compound, symmetry, system, functional, formation energy of ionized Ga at the VBM [eV]
BeSiSb2, I-42d, Ga atom occupying a Si lattice site (Ga_Si), "derived from HSE06, and from a hydrogen-like model (on r2SCAN's band mass), and from the study of a defect (r2SCAN, against HSE06's band edges)", 0.40